Computed values

| Formula | Space group | System | Method | Remark | Electron affinity [eV] | observed |
|---|---|---|---|---|---|---|
| MoSeTe | P-3m1 | isolated sheet, layer count 2 | DFT (LDA) | - | 3.76 | - |
| SnBiSbTe4 | R3m | isolated sheet, layer count 2 | rev-vdW-DF2 | doubtful | 4.50 | - |
| HfO2 | Pca21 | (010) surface, 15.0 Å film | WC | - | 3.41 | HfO2 (phase not stated): electron affinity = 2.5 eV |
| Ga3As2Bi | I-4m2 | (1 0 0) facet, slab thickness = 8.5 Å | DFT-r2SCAN | - | 4.02 | - |